First-principles data

a-Si3N4 with an areal density of 4.3 per nm² for NH2 and 4.3 per nm² for NH, reaction [C4H7O2]* + Mo(CO)6 → [C4H7O2]Mo(CO)5* + CO at a full inhibitor layer of butanoic acid (bound by nPrCOOH + NH2* → C4H7O2* + NH3; 4.3 per nm²), less one molecule per cell,, 1.16 nm² surface unit cell, gas-phase pressure of 10 Pa
functional: transition-state theory on rev-vdW-DF2//r2SCAN+rVV10
remark: not checked against measurements; its edge-sharing tetrahedra may be unusually reactive; one patch of a glass that a learned potential made; the slab has a lower form; with estimated vibrations
Arrhenius activation energy of the reaction from the adsorbed state (250 °C): 1.41 eV
log10 of the rate constant of the reaction from the adsorbed state in s⁻¹ (250 °C): -1.3
log10 of the reverse rate constant in s⁻¹ (250 °C): 9.2
log10 of the reaction probability per collision (250 °C): -13.6

amorphous SiO2 with 4.1 OH per nm², reaction O-H* + MoF6 → O-MoF5* + HF at a full inhibitor layer of trimethoxy(propyl)silane (bound by Si(nPr)(OMe)3 + H* → SiC5H13O2* + CH4O; 2.8 per nm²), less one molecule per cell,, 1.45 nm² cell, gas at 10 Pa
functional: transition-state theory on rev-vdW-DF2//r2SCAN+rVV10
remark: not checked against measurements; one patch of a glass that a learned potential made; the slab has a lower form; with estimated vibrations
Arrhenius activation energy of the reaction from the adsorbed state (400 °C): 1.02 eV
log10 of the rate constant of the reaction from the adsorbed state in s⁻¹ (400 °C): 3.4
log10 of the reverse rate constant in s⁻¹ (400 °C): 8.3
log10 of the reaction probability per collision (400 °C): -9.7